We ran r2SCAN on the IrSr2 (331) surface [Fm-3m] (Sr termination above Ir) and found that its surface energy per unit area is 0.6 J/m2.
We ran r2SCAN+rVV10 on the ordered AgIn0.5Ga0.5Te2 (001) surface [I-42m] (half a plane of Ag termination above 2 Te) and found that its isotropic surface stress f (tensile positive) is 0.1 N/m.
We ran HSE06 on the (110) surface of K4Ge(P2S6)2 [C2/c] (ending in S over K and 2 S, from the bulk band edges) and found that its E_vac − E_CBM is 2.8 eV.
When the hydrogen interstitial (H_i) in ordered Mg0.75Cd0.125Zn0.125O [P4/mmm] is calculated with r2SCAN with HSE06 band edges, the (−/+) level relative to the valence band maximum is 2.65 eV and the (−/+) level's depth below the conduction band minimum is 0.32 eV.